First-principles data

We ran r²SCAN on HSE06 geometries on C incorporated on the O sublattice next to C incorporated on the O sublattice (C_{O}–C_{O}) in monoclinic zirconia (P2_1/c) (charge +1, spin 1/2, on the O site with 3 Zr at a mean 2.09 Å and the O site with 3 Zr at a mean 2.09 Å, about C1 symmetry, nucleus: O with 4 Zr at 2.13 to 2.34 Å, 2.74 Å from the atom with the most spin) (remark: in a test radical the isotropic part was over 25% off the all-electron value) and found that its isotropic hyperfine interaction with the oxygen-17 nucleus is -5.87 MHz and its A_dip(¹⁷O) (A∥ = A_iso + 2A_dip) is -2.06 MHz.

We ran DFT-HSE06 on W on Hf's site next to a vacancy of Hf in monoclinic HfO2 (P21/c) (charge -1, spin 1/2, about C1 symmetry, nucleus: O with 3 Hf at 2.05 to 2.15 Å, 2.57 Å from the atom with the most spin) (remark: this charge is never the stable one) and found that its isotropic hyperfine interaction with the oxygen-17 nucleus is -13.7 MHz, its A_dip(¹⁷O) (A∥ = A_iso + 2A_dip) is -11.1 MHz, its quadrupolar coupling constant χ of oxygen-17 is -0.94 MHz, its ηQ is 0.76, its ∫(ρ↑ − ρ↓) dV over the atom's Voronoi cell is 0.062 electrons and its local s-channel spin population (PAW-sphere projection) is 0.002 electrons.

When interstitial Ru in alpha-Al2O3 (R-3c) (charge +1, spin 1/2, about Ci symmetry, nucleus: O with 4 Al at 1.89 to 2.13 Å and 1 Ru at 2.08 Å, 2.08 Å from the atom with the most spin, mean of 4 alike) is calculated with DFT-HSE06, the isotropic hyperfine interaction with the oxygen-17 nucleus is -5.51 MHz, the A_dip(¹⁷O) (A∥ = A_iso + 2A_dip) is -1.56 MHz, the ∫(ρ↑ − ρ↓) dV over the atom's Voronoi cell is 0.004 electrons and the local s-channel spin population (PAW-sphere projection) is 0.001 electrons.